Computed values

When Ag3Cl2F6Sb (#12) is calculated with DFT-r2SCAN, the minimum Sb–F interatomic distance is 1.90 angstrom and the minimum Ag–Cl interatomic distance is 2.47 angstrom.
We ran r2SCAN+U+rVV10 on MnF4 (P42/mnm) and found that its minimum Mn–F interatomic distance is 1.71 angstrom.
We ran r2SCAN+rVV10 on AmBr2Se2 (#12) and found that its nearest-neighbour spacing d(Se–Se) is 2.35 angstrom and its minimum Am–Br interatomic distance is 2.95 angstrom.
When ErHg2 (#191) is calculated with DFT-r2SCAN, the nearest-neighbour spacing d(Hg–Hg) is 2.80 angstrom and the minimum Er–Hg interatomic distance is 3.28 angstrom.
We ran DFT-r2SCAN on CuFe3Pt12 (#123) and found that its minimum Fe–Pt interatomic distance is 2.69 angstrom, its nearest-neighbour spacing d(Pt–Pt) is 2.74 angstrom and its minimum Pt–Cu interatomic distance is 2.75 angstrom.
When K3NpO6Sr2 (#12) is calculated with DFT-r2SCAN, the minimum Np–O interatomic distance is 2.17 angstrom, the minimum Sr–O interatomic distance is 2.53 angstrom and the minimum K–O interatomic distance is 2.72 angstrom.
When Cl9Cs3Cu2Np (#164) is calculated with r2SCAN+U+rVV10, the minimum Cu–Cl interatomic distance is 2.31 angstrom, the minimum Np–Cl interatomic distance is 2.61 angstrom and the minimum Cs–Cl interatomic distance is 3.54 angstrom.
When Ag3Ca4Pd (#25) is calculated with DFT-r2SCAN, the minimum Pd–Ag interatomic distance is 2.80 angstrom, the nearest-neighbour spacing d(Ag–Ag) is 2.81 angstrom, the minimum Ca–Pd interatomic distance is 3.03 angstrom and the minimum Ca–Ag interatomic distance is 3.10 angstrom.